DFT results

revTPSS gives Sc5GeS4 [I4/m, #87] an average volume per atom of 18.2 Å^3/atom.

PBEsol predicts that Ni4Se [I-42m, #121] (cell parameters taken from Pd4Se) has a near-E_F spin polarization of -44.97 % and a largest single-site spin moment (m_max) of 0.397 Bohr magnetons.

HSE06 predicts that Mg4Sn3S7 [Imm2, #44] has an average electron effective mass of 0.50 m₀.

HISS+SOC gives Ti4AuIn3 [P4/mmm, #123] a N(E) within ~0.2 eV of E_F of 0.597 states/eV per atom.

GW (G₀W₀@r²SCAN) predicts that Ag2HgSiS2Te2 [C2, #5] has a computed minimum direct energy gap of 1.210 eV.

PET-OMAD-S (machine-learned potential) predicts that YCuS2 [C2/m, #12] (cell parameters taken from YCuSe2) has an incompressibility of 36 GPa.

r²SCAN gives UCuSn [P63/mmc] (+3% biaxial strain in the (0001) plane, other dimensions held) a N(E) within ~0.2 eV of E_F of 0.851 states/eV per atom, a near-E_F spin polarization of 31.08 %, a largest single-site spin moment (m_max) of 2.552 Bohr magnetons, an energy relative to the unstrained structure of 24.17 meV per atom and an avg. in-plane stress (+ = tension) of 5.964 GPa.

r²SCAN+rVV10 gives NbAg3 [P4/nmm, #129] an average volume per atom of 17.3 Å^3/atom.

mBEEF predicts that TiFe4Zn [F-43m] (+0.8% biaxial strain in the (110) plane) (remark: doubtful) has a N(E) within ~0.2 eV of E_F of 0.600 states/eV per atom, a near-E_F spin polarization of -24.26 % and a largest single-site spin moment (m_max) of 2.021 Bohr magnetons.

r²SCAN gives Ag8Ga [I4/mmm] an average volume per atom of 17.1 Å^3/atom.

mBEEF gives TiNbN2 [P4/mmm, #123] (under biaxial strain of -0.8% in the (001) plane) (remark: doubtful) an energy relative to the unstrained structure of 3.012 meV per atom.

MACE-MPA-0 (machine-learned potential) gives LiNi5 [P-62m, #189] a C44 of 51.35 GPa, a polycrystalline Poisson's ratio ν (Hill average) of 0.306, a longitudinal sound velocity v_l (polycrystalline) of 5.498 km/s, a polycrystalline shear wave velocity of 2.909 km/s and a θ_D from the mean sound velocity of 435.7 K.